PW91 run on PbSO4 (Pmn21) (remark: doubtful: it includes the strain energy of another functional's geometry) finished: formation energy = -1.53 eV/atom [experiment: PbSO4 (anglesite, Pnma): formation enthalpy = -919.94 kJ/mol (298 K)]
MACE-MPA-0 (machine-learned potential) run on ScInO3 (scandium indium oxide) (R3c) finished: formation energy = -2.68 eV/atom
SevenNet-0 (machine-learned potential) run on Ti2Co2GeSi (Pmn21) finished: formation energy = -0.78 eV/atom
PBEsol run on HfMoC2 (hafnium molybdenum carbide) (P4/mmm) finished: formation energy = -0.47 eV/atom
PBE run on Fe2MnNiB2 (iron manganese nickel boride) (Fmm2) finished: formation energy = -0.29 eV/atom
revTPSS run on WMo intermetallic (I41/amd) (remark: doubtful: it includes the strain energy of another functional's geometry) finished: formation energy = 0.01 eV/atom
TPSS run on TaNbV2O10 (tantalum niobium vanadium oxide) (Amm2) (remark: doubtful: it includes the strain energy of another functional's geometry) finished: formation energy = -2.42 eV/atom
MACE-MPA-0 (machine-learned potential) run on Ta3NbTi2C6 (C2) finished: formation energy = -0.76 eV/atom
PBEsol run on GaAl5N6 (gallium aluminum nitride) (R3) finished: formation energy = -1.29 eV/atom
LDA run on Al2NI (P-6m2) finished: formation energy = -0.46 eV/atom
revPBE run on ZnSiN2 (R3m) finished: formation energy = -0.34 eV/atom
PBEsol run on Na2VO3 (sodium vanadium oxide) (Cmc21) finished: formation energy = -2.11 eV/atom
PBEsol run on Sn2CGe (R3m) finished: formation energy = 0.65 eV/atom
vdW-DF2 run on YTiO3 (yttrium titanium oxide) (R-3c) (remark: doubtful: it includes the strain energy of another functional's geometry) finished: formation energy = -3.53 eV/atom
PBE+U run on CsCoHfF7 (cesium cobalt hafnium fluoride) (Cmcm) finished: formation energy = -3.43 eV/atom
PBEsol run on W3Hf5Si6Ge2 (Pmm2) finished: formation energy = -0.29 eV/atom